Calculated properties

an extra Ru atom in amorphous SrTiO3, charge +3, Fermi level at mid-gap, mean over cells' lowest sites by DD-PBE0 on r²SCAN geometries (remark: not checked against measurements; a learned potential made the glass) → E_sol (ref. free Ru atom) -4.19 eV
vitreous Y2O3, one N2 molecule, at one cell's lowest site, centred 1.73 Å from the nearest atom of the undisturbed glass, closest contact N to O 2.33 Å by rev-vdW-DF2 on r²SCAN+rVV10 geometries (remark: not checked against measurements; a learned potential made the glass; bonds of the glass change) → E_sol (vs. free gas, < 0 if bound) 0.84 eV
Ru_i in amorphous La2Hf2O7, charge +4, Fermi level at mid-gap, mean over cells' lowest sites by HSE06 on r²SCAN geometries (remark: not checked against measurements; a learned potential made the glass) → E_sol (ref. free Ru atom) -2.04 eV
nickel disilicide (NiSi2) (space group Fm-3m, #225), titanium substitutional on silicon (Ti_Si) by optB86b-vdW on r²SCAN geometries (remark: not checked against measurements) → solution energy of Ti relative to bulk Ti and bulk Si -0.62 eV
Ti2AlC (space group P63/mmc, #194), sodium interstitial (Na_i) by optB86b-vdW on r²SCAN geometries (remark: not checked against measurements; a structure wasn't relaxed in its final electronic state; it pushes an atom of Al off its site) → heat of solution of Na from bulk sodium 3.46 eV
single Y impurity in OSG (SiCOH) with a CH3/Si ratio of 1, charge 0, mean over cells' lowest sites by r²SCAN+rVV10 on r²SCAN geometries (remark: not checked against measurements; the glass is a bond-switching model) → insertion energy relative to bulk Y 0.74 eV, E_sol (ref. free Y atom) -3.59 eV
vitreous Y2Si2O7, one H2O molecule, at one cell's lowest site, centred 2.55 Å from the nearest atom of the undisturbed glass, closest contact H to O 1.66 Å by r²SCAN+rVV10 (remark: not checked against measurements; a learned potential made the glass; for the intact gas, which may also react with the glass) → E_sol (vs. free gas, < 0 if bound) -1.24 eV, ΔZPE of dissolution 0.13 eV
hafnium diboride (HfB2) (space group P6/mmm, #191), bismuth substitutional on boron (Bi_B) by RPBE on r²SCAN geometries (remark: not checked against measurements; may not be converged with the cell's size) → solution energy of Bi relative to bulk Bi and bulk B 11.43 eV
amorphous SnO2, one Ar atom, at one cell's lowest site, centred 1.93 Å from the nearest atom of the undisturbed glass, closest contact Ar to O 2.56 Å by rev-vdW-DF2 on r²SCAN+rVV10 geometries (remark: not checked against measurements; a learned potential made the glass) → E_sol (vs. free gas, < 0 if bound) 2.30 eV
Bi_i in amorphous Ta4N, relaxed from the largest voids, mean over sites by RPBE on r²SCAN geometries (remark: not checked against measurements; a learned potential made the glass) → insertion energy relative to bulk Bi 1.29 eV
ruthenium (Ru) (space group P63/mmc, #194), vacancy-trapped sulfur, S next to 9 Ru, including the vacancy's formation, S taken from H2S with release of H2 by r²SCAN+rVV10 on rescaled r²SCAN geometries (remark: not checked against measurements) → dissolution energy neglecting zero-point vibrations 1.93 eV, dissolution energy with r2SCAN zero-point correction 1.83 eV
niobium disilicide (NbSi2) (space group P6222, #180), gold substitutional on silicon (Au_Si), rich limits set by the pure elements or spontaneous vacancies, ignoring other compounds by RPBE on r²SCAN geometries (remark: not checked against measurements) → solution energy of Au under Nb-rich conditions, relative to bulk Au 0.84 eV, solution energy of Au under Si-rich conditions, relative to bulk Au 1.63 eV
platinum dialuminide (PtAl2) (space group Fm-3m, #225), indium substitutional on platinum (In_Pt), rich limits set by the pure elements or spontaneous vacancies, ignoring other compounds by r2SCAN meta-GGA (remark: not checked against measurements) → solution energy of In under Pt-rich conditions, relative to bulk In 3.23 eV, solution energy of In under Al-rich conditions, relative to bulk In 0.33 eV
iridium oxide (IrO2) (space group P42/mnm, #136), scandium substitutional on iridium (Sc_Ir), rich limits set by the pure elements or spontaneous vacancies, ignoring other compounds by PBEsol on r²SCAN geometries (remark: not checked against measurements) → solution energy of Sc under Ir-rich conditions, relative to bulk Sc -6.50 eV, solution energy of Sc under O-rich conditions, relative to bulk Sc -9.16 eV
an extra Au atom in hydrogenated amorphous silicon nitride (SiN:H) with 20% H, charge +1, Fermi level at mid-gap, mean over cells' lowest sites by PBEsol on r²SCAN geometries (remark: not checked against measurements; the glass is a bond-switching model; the guest binds to a flaw of the glass in some cells; this method may prefer other sites) → insertion energy relative to bulk Au 1.34 eV, E_sol (ref. free Au atom) -2.39 eV
iridium monosilicide (IrSi) (space group Pnma, #62), iodine interstitial (I_i), most stable site, I taken from HI with release of H2 by r²SCAN+rVV10 on rescaled r²SCAN geometries (remark: not checked against measurements; the lowest interstitial has a host atom off its site, which may take a high barrier to reach; the small cell strains the interstitial, raising its energy) → dissolution energy neglecting zero-point vibrations 5.75 eV, dissolution energy with r2SCAN zero-point correction 5.78 eV
Ta4N3 (space group I4/mmm), In on Ta's site, vacancy-ordered rock-salt structure, the lowest of the inequivalent sites by optB86b-vdW on r²SCAN geometries (remark: not checked against measurements) → solution energy of In relative to bulk In and bulk Ta 3.60 eV
TiAlN2 (space group I41/amd, #141), one Ar atom captured by the N monovacancy, Ar next to 3 Al and 3 Ti and 10 N, including the vacancy's formation, Ar taken from Ar gas, removed N referred to the pure element by RPBE on rescaled r²SCAN geometries (remark: not checked against measurements) → dissolution energy neglecting zero-point vibrations 11.45 eV, dissolution energy with r2SCAN zero-point correction 11.50 eV
extra Ge atom in organosilicate glass (SiCOH) whose bridges are one-quarter CH2, charge 0, mean over cells' lowest sites by DD-PBE0 on r²SCAN geometries (remark: not checked against measurements; the glass is a bond-switching model) → E_sol (ref. free Ge atom) -1.55 eV
zirconium nitride (ZrN) (space group Fm-3m, #225), beryllium substitutional on zirconium (Be_Zr) by r2SCAN meta-GGA (remark: not checked against measurements) → solution energy of Be relative to bulk Be and bulk Zr 2.95 eV
palladium silicide (Pd2Si) (space group P-62m, #189), osmium interstitial (Os_i) by r2SCAN meta-GGA (remark: not checked against measurements; it pushes an atom of Pd off its site) → heat of solution of Os from bulk osmium 1.66 eV
tantalum carbide (TaC) (space group Fm-3m, #225), lanthanum substitutional on tantalum (La_Ta), rich limits set by the pure elements or spontaneous vacancies, ignoring other compounds by optB86b-vdW on r²SCAN geometries (remark: not checked against measurements) → solution energy of La under Ta-rich conditions, relative to bulk La 3.20 eV, solution energy of La under C-rich conditions, relative to bulk La 2.61 eV
cobalt disilicide (CoSi2) (space group Fm-3m, #225), gallium substitutional on cobalt (Ga_Co), rich limits set by the pure elements or spontaneous vacancies, ignoring other compounds by RPBE on r²SCAN geometries (remark: not checked against measurements) → solution energy of Ga under Co-rich conditions, relative to bulk Ga 2.24 eV, solution energy of Ga under Si-rich conditions, relative to bulk Ga 1.00 eV
TaSi2 (space group P6222), Sb on Si's site, rich limits set by the pure elements or spontaneous vacancies, ignoring other compounds by RPBE on r²SCAN geometries (remark: not checked against measurements) → solution energy of Sb under Ta-rich conditions, relative to bulk Sb 1.26 eV, solution energy of Sb under Si-rich conditions, relative to bulk Sb 1.93 eV